Calculated properties

Compound  Method  Remark  Transition-state energy for permeation relative to the free atom [eV]  Energy relative to ½ Br2 (at the transition state for passing through) [eV]
one Br atom on free-standing graphene with a six-atom hole (one ring) whose 6 rim atoms are replaced by O  rev-vdW-DF2 on r2SCAN+rVV10 geometries  r2SCAN+rVV10 missed the one such barrier measured; partly strain, at r2SCAN+rVV10's lattice constant  0.39  1.63